First-principles data

the reaction SiF3CH3* → SiF2CH3* + F* on Ru(0001) was studied in optB88-vdW//rev-vdW-DF2 (remark: not checked against measurements), where its ΔE_rxn (species adsorbed separately) equals 0.33 eV.